First-principles data

the reaction N2H4* + I* → NH2NH* + HI* on Mo(110) precovered with 5.3 I per nm², 1.12 nm² cell by rev-vdW-DF2 (remark: not checked against measurements; the layer rearranges into a higher form than its reference, and a lower one may exist) → reaction energy with each species adsorbed separately 0.79 eV
the reaction Ni(iPr-amd)2* + H* → Ni(iPr-amd)* + HiPr-amd* on Ni/Si-terminated NiSi(010) (axes b < a < c), HiPr-amd: N,N'-diisopropylacetamidine, iPr-amd: N,N'-diisopropylacetamidinate by optB88-vdW//rev-vdW-DF2 (remark: this method puts whole depositions too far uphill; the surface itself rearranges) → reaction energy with each species adsorbed separately -2.18 eV